DFT results

Calculations on the Al_Zn defect in schafarzikite-type zinc antimonite (1 in 4) with DFT-PBE yield a ΔE_sub of -2.66 eV.
With SevenNet-0 (machine-learned potential), we obtain for the Sb_As defect (site 2 of 3) in Al5As3GaP3 (P1) (1 in 6) a ΔE_sub of 0.81 eV.
With DFT (r2SCAN), we obtain for the Ti_Ta defect in C4Nb3Ta (Pmm2) (1 in 4) (remark: doubtful: it includes the strain energy of another functional's geometry) a ΔE_sub of -0.42 eV.
Calculations on the Pb_Al defect (site 1 of 2) in Al2As3In (P3m1) (under -1% of biaxial strain in the (0001) plane ({111} on the underlying cubic axes), 1 in 8) with DFT-PBE yield a ΔE_sub of 1.92 eV.
Calculations on the Pb_Bi defect in BiNaTe2 (R-3m) (1 in 7) with PET-OMat-S (machine-learned potential) yield a ΔE_sub of 0.02 eV.
Calculations on the Bi_Mg defect in MgO6Si2Zn (R3) (1 in 4) with DFT-PBE (remark: doubtful: it includes the strain energy of another functional's geometry) yield a ΔE_sub of 7.79 eV.
With DFT (r2SCAN), we obtain for the O_N defect (next to 6 W) in MoN3W2 (P-6m2) (under +2% of biaxial strain in the (0001) plane, 1 in 12) a ΔE_sub of -0.03 eV.
Calculations on the O_F defect in AsFH4 (P63mc) (1 in 6) with DFT-PBE yield a ΔE_sub of 1.48 eV.
Calculations on the Cd_In defect in Al3InO6 (R3) (1 in 4) with PET-OMat-S+D3(BJ) (machine-learned potential) yield a ΔE_sub of 2.27 eV.
With PET-OMAD-S (machine-learned potential), we obtain for Au substituting for Cd in CdZnS2 (P-4m2) (1 in 8) a ΔE_sub of 2.00 eV.
Calculations on the Ta_W defect (next to 4 Mo and 4 W) in Mo4W3 (R3m) (1 in 12) with DFT-PBEsol yield a ΔE_sub of -0.49 eV.
With DFT-PBE, we obtain for the Sn_As defect in AsBeLi (P4/nmm) (1 in 8) a ΔE_sub of 1.83 eV.
Calculations on Zn substituting for Sb (site 1 of 3) in BiSb3Se3Te3 (Cm) (1 in 9) with PET-OMat-S+D3(BJ) (machine-learned potential) yield a ΔE_sub of 0.19 eV.
With DFT-PBE, we obtain for Si substituting for Ga (site 1 of 2) in Ga2AlP3 (P3m1) (1 in 8) (remark: doubtful: it includes the strain energy of another functional's geometry) a ΔE_sub of 1.32 eV.
With PET-OMat-S (machine-learned potential), we obtain for the Ir_Pt defect in C2Cs2Pt (P-3m1) (1 in 6) a ΔE_sub of 1.65 eV.
With DFT-PBEsol, we obtain for the Sn_Sb defect (site 2 of 2) in a sheet of GeSb2SeTe3 (under +1% of biaxial strain in its plane, 1 in 8) a ΔE_sub of -0.16 eV.
With DFT-PBE, we obtain for the Bi_Ge defect (next to 4 Ge) in Ge3Si (R3m) (1 in 21) (remark: doubtful) a ΔE_sub of 1.19 eV.
With PET-OMat-S (machine-learned potential), we obtain for the Cl_S defect (site 2 of 3) in Pt2S3Te (P3m1) (1 in 12) (remark: doubtful: it includes the strain energy of another functional's geometry) a ΔE_sub of -0.40 eV.
Calculations on the Pb_Nb defect in CNNbTa (Pmm2) (1 in 8) with PET-OMAD-S (machine-learned potential) yield a ΔE_sub of 5.64 eV.
With DFT-PBEsol, we obtain for the Bi_W defect in MoS4W (P-6m2) (1 in 4) (remark: doubtful: it includes the strain energy of another functional's geometry) a ΔE_sub of 6.69 eV.
Calculations on the Mg_Cd defect (site 2 of 3) in Cd3HgS6Zn2 (Cm) (1 in 9) with DFT (r2SCAN) yield a ΔE_sub of -1.77 eV.
With SevenNet-0 (machine-learned potential), we obtain for the Ti_Ni defect (site 5 of 8) in GeNi8Si3 (Pm) (1 in 16) a ΔE_sub of -0.39 eV.
With PET-OMAD-S (machine-learned potential), we obtain for the As_Si defect in Li15Si4 (I-43d) (1 in 8) a ΔE_sub of -1.84 eV.
With DFT-PBEsol, we obtain for the Nb_Hf defect in HfMo2 (Fd-3m) (1 in 8) a ΔE_sub of 0.66 eV.